Relaxed structures from a DFT study of SiH2Cl2 adsorbed on Si-terminated Mo3Si(110) precovered with 3.7 PF3 per nm²

They can include metastable forms and reference structures, such as a clean host or a free molecule. Learned potentials proposed many of the starting structures, and made any amorphous part.

A slab (F15Mo48P5Si24), relaxed in rev-vdW-DF2 with the first 32 atoms held:
92
Lattice="11.9807 0 0 -3.9936 11.2955 0 0 0 27.5" pbc="T T F"
Si 5.99 0 6
Si 9.984 1.412 6
Si 1.997 2.824 6
Si 5.99 4.236 6
Si -1.997 5.648 6
Si 1.997 7.06 6
Si 5.99 8.472 6
Si -1.997 9.884 6
Mo 0.499 0.706 6.865
Mo 3.494 0.706 6.865
Mo -0.499 3.53 6.865
Mo 8.486 3.53 6.865
Mo 4.493 6.354 6.865
Mo 7.488 6.354 6.865
Mo 0.499 9.178 6.865
Mo 3.494 9.178 6.865
Mo 7.987 0.706 7.729
Mo 5.99 2.118 7.729
Mo 3.994 3.53 7.729
Mo 1.997 4.942 7.729
Mo 0 6.354 7.729
Mo -1.997 7.766 7.729
Mo 7.987 9.178 7.729
Mo 5.99 10.589 7.729
Mo 1.498 2.118 8.594
Mo 10.483 2.118 8.594
Mo 6.489 4.942 8.594
Mo 9.485 4.942 8.594
Mo 2.496 7.766 8.594
Mo 5.491 7.766 8.594
Mo -1.498 10.589 8.594
Mo 1.498 10.589 8.594
Si 3.99 1.403 9.434
Si 7.994 2.822 9.44
Si -0.004 4.234 9.43
Si 3.996 5.653 9.434
Si 7.981 7.051 9.445
Si -0.008 8.479 9.445
Si 3.993 9.873 9.434
Si 7.984 11.291 9.447
Mo 9.428 0.624 10.31
Mo 6.513 0.802 10.309
Mo 5.465 3.422 10.3
Mo 2.587 3.592 10.31
Mo 1.405 6.293 10.309
Mo -1.481 6.461 10.311
Mo -2.551 9.104 10.318
Mo 6.581 9.22 10.32
Mo 1.993 0.7 11.149
Mo 0.013 2.127 11.14
Mo 9.993 3.548 11.143
Mo 3.99 7.757 11.149
Mo 1.993 9.185 11.14
Mo 7.98 4.928 11.156
Mo 5.977 6.329 11.152
Mo -0.003 10.591 11.163
Mo 4.407 10.471 12.032
Mo 0.449 4.856 12.076
Mo 3.55 5.027 12.071
Mo 4.387 1.973 12.243
Mo 8.367 7.597 12.239
Mo 7.591 2.246 12.252
Mo -0.401 7.903 12.259
Mo 7.571 10.728 12.273
Si 9.944 1.361 12.628
Si 6.078 0.076 12.667
Si 2.021 2.904 12.665
Si 5.893 4.13 12.654
Si -1.898 5.725 12.659
Si 1.969 6.979 12.66
Si 6.025 8.575 12.668
Si -2.072 9.792 12.663
P 4.062 1.719 14.602
P 7.884 2.47 14.618
P 8.011 7.071 14.558
P -0.066 8.077 14.622
P 7.578 11.094 14.644
F 6.99 5.895 14.851
F 2.856 0.797 15.054
F -0.164 1.284 15.143
F 9.093 3.37 15.099
F 1.106 9.032 15.095
F 5.142 1.019 15.528
F 8.149 1.222 15.542
F 3.765 2.951 15.542
F 6.79 3.156 15.536
F 9.161 6.532 15.506
F 0.295 6.82 15.507
F 6.309 10.773 15.52
F 7.39 8.091 15.595
F -1.167 8.68 15.582
F -3.329 10.429 15.587
